Calculated properties

formula  symmetry  case  functional  remark  substitution energy E_sub [eV]
Sn₃PtSe₈  P2/m  point defect Ga_Sn (site 3 of 3), 1 in 6  PET-OMat-S (machine-learned potential)  doubtful: it includes the strain energy of another functional's geometry  0.37
Zr₂CN  R3̄m  point defect Ti_Zr, 1 in 14  r2SCAN  -  0.53
WTi₃O₈  Cmmm  point defect Hf_Ti (site 1 of 2), 1 in 6  PET-MAD-S 1.6 (machine-learned potential)  -  -1.10
cubic strontium titanate  -  point defect Cr_Ti, 1 in 8  PBE  doubtful  4.00
Hf3Ge2  P4/mbm  Al substituting for Ge, 1 in 12  PBEsol  -  1.07
InGa₂N₃  Cm  point defect Cd_In (site 1 of 2), 1 in 4  PET-OMat-S (machine-learned potential)  -  1.80
ordered Ge₀.₂₅Si₀.₇₅O₂  Cmmm  point defect B_Si (site 2 of 2), 1 in 6  PBEsol  -  5.77
ordered Ga₀.₅Al₀.₅As  P1  point defect Hg_Ga (site 1 of 3), 1 in 6  r2SCAN+D3(BJ)  doubtful: it includes the strain energy of another functional's geometry  1.87
zircon-type hafnium silicate  -  point defect Bi_Hf, 1 in 6  PET-MAD-S 1.6 (machine-learned potential)  -  9.39
Bi₃SbSe₃Te₃  P1  point defect Sn_Bi (site 1 of 3), 1 in 9  SevenNet-0+D3(BJ) (machine-learned potential)  -  -0.11
Ga2AlAs3  Imm2  Te substituting for As (next to 1 Al and 3 Ga), under +0.75% of biaxial strain in the (001) plane, 1 in 15  r2SCAN  doubtful: it includes the strain energy of another functional's geometry  1.36
zinc-blende GaN  F-43m  Sn substituting for Ga, 1 in 16  PET-MAD-S 1.6 (machine-learned potential)  -  1.62